First-principles data

compound	symmetry	case	theory	remark	Fermi contact term for ⁶⁹Ga [MHz]	⁶⁹Ga anisotropic hyperfine parameter b (A∥ = a + 2b) [MHz]
zinc-blende GaAs	F-43m	F on As's site, charge +1, spin 1/2, about Cs symmetry, nucleus: Ga with 4 As at 2.45 to 2.47 Å, 4.06 Å from the atom with the most spin	PBEsol on HSE06 geometries	this charge is never the stable one; the isotropic part lacks core polarization	95.6	4.20
β-Ga2O3	C2/m	N-for-O substitution (N_O), charge 0, spin 1/2, on the O site with 3 Ga at a mean 1.87 Å, about Cs symmetry, nucleus: Ga with 4 O at 1.83 to 1.86 Å, 3.39 Å from the atom with the most spin, mean of 2 alike	DD-PBE0 on HSE06 geometries	the isotropic part lacks core polarization	-6.12	0.39
wurtzite GaN	P63mc	Fe on Ga's site, charge -1, spin 2, about Cs symmetry, nucleus: Ga with 4 N at 1.90 to 1.96 Å, 3.18 Å from the atom with the most spin, mean of 2 alike	DD-PBE0 on HSE06 geometries	the isotropic part lacks core polarization	4.31	0.49
monoclinic ZnGaInO4	P2/m	N-for-O substitution paired with a N-for-O substitution (N_O–N_O), Ga and Zn ordered in rows, charge +3, spin 1/2, on the O site with 2 Ga and 2 Zn at a mean 1.99 Å and the O site with 1 Ga and 3 In at a mean 2.15 Å, about Cs symmetry, nucleus: Ga with 3 O at 1.80 to 1.83 Å and 1 N at 1.98 Å, 2.47 Å from the atom with the most spin	DD-PBE0 on HSE06 geometries	the isotropic part lacks core polarization	295	26.9